According to r2SCAN ΔSCF on r2SCAN+rVV10 geometries, a C atom (in C6H16HfN2; bonded to 3 H and N; one of 2 alike) of the adsorbed product of the step O-Hf(NEtMe)3* + H → O-Hf(NEtMe)2* + HNEtMe (earlier: Hf(NEtMe)4 binds at O-H and loses NEtMe as HNEtMe) on (101) face of alpha-cristobalite SiO2 carrying 4.9 hydroxyls per square nanometre as single silanols (0.61 nm⁻² coverage) (remark: its lab check passed, but had no case like this; the product may have lower forms) has a C 1s core ionization energy (relative to the vacuum level of the surface with no adsorbate, calibrated using one experimental peak) of 290.89 eV.

At the PBE0-D3(BJ)//ωB97X-D3(BJ) level, the gas-phase dissociation SbBr2(NH2) → SbBr(NH2) + Br (remark: not checked against measurements) shows a bond strength (BDE, 0 K) of 2.90 eV.

According to PBE0-D3(BJ), gaseous Ir(MeCp)(cod) (cod: 1,5-cyclooctadiene) has a distance from the Ir centre to the nearest C ligand atom of 2.093 Å, a longest center-to-ligand Ir-C distance of 2.277 Å, a central-atom Ir partial charge, IAO scheme of 0.82 e and a q_Bader of the central Ir of 0.56 e.

According to RPBE ΔSCF on r2SCAN+rVV10 geometries, a surface Ru atom (bonded to 9 Ru, and to I of the adsorbate; level with the adsorbate-free surface's top heavy atom; one of 11 alike) beside reacted SiI4 (split into Si (on Ru) and 4 × I (on Ru)) on bare Ru(0001) surface (0.99 nm⁻² coverage) (remark: its lab check passed, but had no case like this; other products may be lower) has a BE(Ru 3d5/2) relative to the Fermi edge with single-line experimental calibration of 279.73 eV and a Ru 3d5/2 binding energy shift relative to the substrate peak of -0.27 eV.

At the r2SCAN on r2SCAN+rVV10 geometries level, an unsupported c-HfO2(111) film (P-43m, 4 cation layers) (adsorbate-free, no symmetry breaking allowed) (remark: not checked against measurements; keeps its phase only while its symmetry is held) shows a surface energy γ (mean of both faces) of 1.2 J/m^2, an energy difference E − Em (m: bulk monoclinic P21/c phase) of 604.3 meV per cation and an abs. face-to-face vacuum-level offset of 0.05 eV.

According to LAK on r2SCAN geometries, W-doped InGaZnO4 (R3m, 6.25% of In sites, 7.7×10²⁰ cm⁻³) (crystal with Ga and Zn in separate layers, periodic array of neutral dopants, at the undoped r2SCAN lattice, site symmetry 3m, no spin-orbit coupling) (remark: not checked against measurements; its carriers are neither clearly free nor bound) has a M_tot per dopant of 2.53 μ_B, a μ(W) of 1.96 μ_B and a local magnetic moment on the neighbors of W of 0.02 μ_B.

At the DD-RSH-CAM level, Ti on Hf's site in HfZrO4 (P-1) (an ordered alloy) (remark: this method missed its lab check on levels) shows a free-to-bound emission linewidth at 300 K (hole capture in charge state -1) of 0.72 eV.

At the r2SCAN-D4//ωB97X-D3(BJ) level, the exit-channel complex of the gas-phase GaF3 + SiH2Cl2 → GaHF2 + SiHCl2F ligand exchange (spin singlet) (remark: not checked against measurements) shows an enthalpy at 298 K with respect to the infinitely separated reactants of -132.5 kJ mol⁻¹.